When Sr2MnBr6 (space group P21/c, No. 14) is calculated with r2SCAN + spin-orbit coupling, the magnetocrystalline anisotropy constant is 0.0024 MJ/m³ and the E_MAE is 0.0040 meV per magnetic atom. We ran r2SCAN + spin-orbit coupling on MnRu2As (space group Fm-3m, No. 225) and found that its magnetocrystalline anisotropy constant is -0.0003 MJ/m³ and its E_MAE is -0.0001 meV per magnetic atom.